DFT results

At the PBEsol level, ZnO in the rock-salt structure with Be occupying 1 of the 16 Zn sites in the cell (SG R3m, relaxed to stress = 0, apc ≤ bpc ≤ cpc, 1 domain, 0 K, const. strain) (remark: not checked against measurements; the gap is narrow, which makes responses unsure) shows a permittivity between fields of ±1 MV/cm (along c) of 25.9, a polarization induced by 1 MV/cm (along c, in the stiffer sense) of 2.19 μC/cm², an energy density stored at 1 MV/cm (along c, in the stiffer sense) of 1.09 J/cm³, a polarization induced by 1 MV/cm (along c, in the softer sense) of 2.22 μC/cm² and an energy density stored at 1 MV/cm (along c, in the softer sense) of 1.12 J/cm³.
According to LDA, a perovskite SrZrO3 supercell of 8 formula units with 2 Zr replaced by Ga and 1 O removed (lowest-energy configuration found, zero stress, Amm2, pseudocubic axes a ≤ b ≤ c, single domain at 0 K, clamped strain) (remark: not checked against measurements; the cell is polar, so this may be a frozen ferroelectric's response; its symmetry isn't settled) has a permittivity between fields of ±1 MV/cm (along c) of 33.1, a polarization induced by 1 MV/cm (along c) of 2.84 μC/cm² and an energy density stored at 1 MV/cm (along c) of 1.42 J/cm³.
According to PBEsol, a rutile (101) TiO2/SnO2 SL (1 and 3 cation planes in turn, stress-free, space group Pc, the ideal rutile cell's axes, single domain at 0 K and fixed strain) (remark: the same calculation in r2SCAN+rVV10 missed its lab check; undoped rutile TiO2 comes out much too soft) has a permittivity between fields of ±1 MV/cm (normal to the layers) of 15.4, a polarization induced by 1 MV/cm (normal to the layers) of 1.27 μC/cm² and an energy density stored at 1 MV/cm (normal to the layers) of 0.63 J/cm³.
According to PBEsol, perovskite BaTiO3 with 2 Gd substituting for Ba and 1 Ba vacancy per 8 formula units (lowest-energy arrangement found, stress-free, space group P4mm, pseudocubic axes with a ≤ b ≤ c, single domain at 0 K, clamped strain) (remark: the same calculation in r2SCAN+rVV10 missed its lab check; functionals give different forms of the perovskite cell; the cell is polar, so this may be a frozen ferroelectric's response) has a permittivity between fields of ±1 MV/cm (along b) of 57.8, a polarization induced by 1 MV/cm (along b) of 5.03 μC/cm² and an energy density stored at 1 MV/cm (along b) of 2.50 J/cm³.
According to LDA, perovskite SrZrO3 with 1 Zr for Sr and 1 Sr vacancy in 8 formula units (lowest arrangement found, stress-free, space group Pmm2, pseudocubic axes a ≤ b ≤ c, single domain at 0 K and fixed strain) (remark: not checked against measurements; the cell is polar, so this may be a frozen ferroelectric's response) has a permittivity between fields of ±1 MV/cm (along a) of 50.0, a polarization induced by 1 MV/cm (along a) of 4.33 μC/cm² and an energy density stored at 1 MV/cm (along a) of 2.14 J/cm³.
At the r2SCAN+rVV10 with PBEsol's Born charges and ε∞ level, Ruddlesden-Popper Ca5Hf4O13 (stress-free, space group Cmc21, the ideal Ruddlesden-Popper cell's axes a ≤ b, single domain at 0 K and fixed strain) (remark: not checked against measurements) shows a permittivity between fields of ±1 MV/cm (along c) of 22.7, a polarization induced by 1 MV/cm (along c) of 1.92 μC/cm² and an energy density stored at 1 MV/cm (along c) of 0.95 J/cm³.
At the PBEsol level, perovskite SrTiO3 with 6 Sr replaced by Ba and 6 Ti by Hf in a supercell of 8 formula units (1 SQS, σ = 0, Cm, apc ≤ bpc ≤ cpc, monodomain, 0 K, clamped lattice) (remark: not checked against measurements; the cell is polar, so this may be a frozen ferroelectric's response; omits the quantum motion that keeps real SrTiO3 non-polar) shows a permittivity between fields of ±1 MV/cm (along b) of 64.8, a polarization induced by 1 MV/cm (along b, in the stiffer sense) of 5.27 μC/cm², an energy density stored at 1 MV/cm (along b, in the stiffer sense) of 2.55 J/cm³, a polarization induced by 1 MV/cm (along b, in the softer sense) of 6.02 μC/cm² and an energy density stored at 1 MV/cm (along b, in the softer sense) of 3.03 J/cm³.
According to LDA, anatase TiO2 with 2 Mg for Ti and 4 Sb for Ti in 12 formula units (lowest arrangement found, stress-free, space group P-1, the ideal anatase cell's axes a ≤ b, single domain at 0 K and fixed strain) (remark: the same calculation in r2SCAN+rVV10 missed its lab check) has a permittivity between fields of ±1 MV/cm (along b) of 28.0, a polarization induced by 1 MV/cm (along b) of 2.39 μC/cm² and an energy density stored at 1 MV/cm (along b) of 1.19 J/cm³.